Simulation summary

Crystal, Symmetry, Method, Remark, Formation energy per atom [eV per atom]
Ta4Ti2C3, P31m, PBEsol, -, -0.66
ScGa₂N₃, "Cmc2₁, No. 36", PET-OMAD-S+D3(BJ) (machine-learned potential), -, -1.04
AgAl₄Si, "P4/mmm, No. 123", r2SCAN, -, 0.07
BaIr2O6, P-31m, HSE06, -, -1.19
In₅P₃S₃, "Pmm2, No. 25", r2SCAN, -, -0.53
HfTa₂Nb₃N₆, "P-6m2, No. 187", PBEsol, -, -1.38
BaCuO₂, "Cmcm, No. 63", HSE06, doubtful: it includes the strain energy of another functional's geometry, -1.69
Nb3VCN2, Immm, r2SCAN, -, -0.94
Mg₂Hg₂STe₃, "Pmm2, No. 25", r2SCAN-L, -, -0.62
Cs2CaBrClI2, Immm, PET-OMat-S (machine-learned potential), -, -2.00
HfSn₂, "I4/mcm, No. 140", r2SCAN+D3(BJ)+SOC, -, -0.15
Sc₂ZrN₃, "Immm, No. 71", rMS-RPBEl, -, -1.80
CuInSn, "P4/nmm, No. 129", HSE06, doubtful: it includes the strain energy of another functional's geometry, -0.01
Au₂SiSb, "R-3m, No. 166", HSE06, -, 0.14
CsKPdCl₄, "Pmmm, No. 47", WC, doubtful: it includes the strain energy of another functional's geometry, -1.43
CoPt₂NiSi₂, "R3m, No. 160", SCAN+rVV10, -, -0.57
MgMnNi₄Au₂N₂, "I4/mmm, No. 139", PBEsol, not the ground state, -0.25
MgCd₂Zn₃O₆, "P3m1, No. 156", r2SCAN, -, -1.64
NaPbTlBr₆, "P312, No. 149", r2SCAN, -, -1.12
HfSnSSe₃, "P3m1, No. 156", rev-vdW-DF2, -, -0.90
Al₃N₂P, "Imm2, No. 44", r2SCAN+rVV10, doubtful: it includes the strain energy of another functional's geometry, -1.18
Rh₂AgZn₃, "P4/mmm, No. 123", PBEsol, -, -0.31
GaSeI, "P2₁/m, No. 11", rVV10, -, -0.66
Sc3ZrO, Pm-3m, HSE06, doubtful: it includes the strain energy of another functional's geometry, -1.10